DFT results

1. geikielite (magnesium titanium trioxide) (R-3, #148): HSE06 calculated widest gap near the Fermi level 5.331 eV, calculated gap between filled and empty levels 5.331 eV; vs experimental value: band gap = 3.7 eV (298 K)
2. NaLuRuH6 (F-43m, #216): r2SCAN calculated widest gap near the Fermi level 2.994 eV, calculated gap between filled and empty levels 2.994 eV